litharge (lead(II) oxide), free-standing 2D crystal, 1-layer slab | DFT-PBEsol | ionization potential 4.65 eV
monoclinic HfTi2NbN4 (010) surface (C2/m), 4.6 Å slab | DFT-PBEsol | work function 3.50 eV
hexagonal ZrSSe (P63mc) | DFT (LDA) (remark: doubtful) | density of states within about 0.4 eV of the Fermi level 0.302 states/eV per atom
SnGeS4, sheet | PW91 | electron effective mass 0.42 m_e